DFT results

Calculations on V2WC2 (R-3m) with HSE06 yield a theoretical band gap Eg of 0.0 eV.